DFT results

We ran DFT (r2SCAN) on orthorhombic Mg2Co5B4 (Fmmm) and found that its formation energy is -0.19 eV per atom.
We ran DFT (r2SCAN) on orthorhombic Ta3Mo3B4 (Amm2) and found that its formation energy is -0.67 eV per atom.
When orthorhombic LuAlB4 (Pbam) is calculated with DFT (r2SCAN), the formation energy is -0.54 eV per atom.
We ran DFT (r2SCAN) on hexagonal NbIr3 (P6_3/mmc) and found that its formation energy is -0.68 eV per atom.
We ran r²SCAN+rVV10 on monoclinic Cr2TaSe6 (C2/m) and found that its formation energy is -0.78 eV per atom.
When orthorhombic Ca2Ni3Ga5 (Ibam) is calculated with DFT (r2SCAN), the formation energy is -0.49 eV per atom.
When monoclinic Ba6Y2Al4O15 (P2/c) is calculated with DFT (r2SCAN), the formation energy is -3.33 eV per atom.
We ran r²SCAN+rVV10 on rhombohedral TaV3Se8 (R-3m) and found that its formation energy is -0.88 eV per atom.
When SrAgSn3 (I4mm) is calculated with DFT (r2SCAN), the formation energy is -0.33 eV per atom.
We ran r²SCAN+rVV10 on monoclinic Ba5AcS6 (C2/m) and found that its formation energy is -2.44 eV per atom.
When CsCu2Br2Cl (Cmcm) is calculated with r²SCAN+rVV10, the formation energy is -1.01 eV per atom.
When monoclinic Na2Tl3InBr6 (C2/m) is calculated with r²SCAN+rVV10, the formation energy is -1.16 eV per atom.